Simulation summary

When an In substitutional on Pb (In_Pb) (site 2 of 3) in Pb4 Se3 Te1 [Imm2, #44] (1 in 16) is calculated with PET-OMAD-S (machine-learned potential), the substitution energy is 0.23 eV.